- Sc2Ni2Rh4B (space group I4/mmm): r2SCAN unscreened plasma energy of free electrons 4.32 eV, least unscreened plasma energy over polarisations 3.71 eV, lowest plasmon 10.74 eV, sunlight absorbed by an opaque piece 43 %, daylight through a 10 nm film 17 %, width of hyperbolic range 0.00 eV
- ScMnZn4 (space group F-43m): r2SCAN unscreened plasma energy of free electrons 2.73 eV, lowest plasmon 13.40 eV, plasmonic quality −ε1/ε2 at 633 nm 0.45, sunlight absorbed by an opaque piece 38 %, daylight through a 10 nm film 27 %, mean interband ε2 from 800 to 2500 nm 49